First-principles data

Within r2SCAN+rVV10, SnScAuTe₃ (space group P2₁/m, #11) is found to have an electrons per atom (filled shells, Au 5d) of 9.7, a band centre from the valence band top (filled shells, Au 5d) of -4.56 eV, an electrons per atom (filled shells, Sc 3d) of 1.8, a band centre from the valence band top (filled shells, Sc 3d) of -2.53 eV, an electrons per atom (filled shells, Sn 5s) of 1.9 and a band centre from the valence band top (filled shells, Sn 5s) of -6.38 eV.
MoSn₃Ba₄O₁₂ (space group I4/mmm, #139) was studied in r2SCAN+U, where its electrons per atom (filled shells, Mo 4d) equals 3.8, its band centre from the valence band top (filled shells, Mo 4d) equals -3.72 eV, its electrons per atom (filled shells, O 2p) equals 5.2 and its band centre from the valence band top (filled shells, O 2p) equals -3.19 eV.